Cu0.75Y0.25 amorphous alloy
functional: r²SCAN
remark: a learned potential made the glass; this method failed its lab check
total thermal conductivity at 300 K: 6.91 W/(m K)
electronic thermal conductivity at 300 K: 6.29 W/(m K)
vibrational thermal conductivity at 300 K: 0.62 W/(m K)

B25Ni50Ta8W17 amorphous alloy
functional: r²SCAN
remark: a learned potential made the glass; this method failed its lab check
total thermal conductivity at 300 K: 5.00 W/(m K)
electronic thermal conductivity at 300 K: 4.39 W/(m K)
vibrational thermal conductivity at 300 K: 0.61 W/(m K)